[PBEsol] TaNbAsO7F (Amm2), lattice fixed to that of TaNbSbO7F: electronic density of states near the Fermi level (within about 0.4 eV) = 0.214 states/eV per atom
[LDA] WV3O8 (Cmmm): electronic density of states near the Fermi level (within about 0.4 eV) = 0.527 states/eV per atom, spin polarization around the Fermi energy = 60.64 %, largest local spin magnetic moment μ_spin = 1.494 μ_B
[PBEsol] Co2Ge (Pnma): electronic density of states near the Fermi level (within about 0.4 eV) = 1.077 states/eV per atom, spin polarization around the Fermi energy = -23.22 %, largest local spin magnetic moment μ_spin = 0.645 μ_B
[PBEsol] Ti3V3CN5 (P3m1): electronic density of states near the Fermi level (within about 0.4 eV) = 0.579 states/eV per atom